First-principles data

## 3C-SiC [F-43m, #216]
MS2 results
hole mass (harmonic mean over directions): 0.494 m_e
lab value: hole mass = 0.45 m_e (3C)

## W2MoO9 [Cmmm, #65]
DFT (r2SCAN) results
remark: doubtful
hole mass (harmonic mean over directions): 1.847 m_e